[PET-OMAD-S+D3(BJ) (machine-learned potential)] Ga3As2P in I-4m2: enthalpy of formation = -0.30 eV atom⁻¹